Calculated properties

## CsInO2 in P63/mmc, at 16 GPa
PBE results
theoretical band gap: 2.50 eV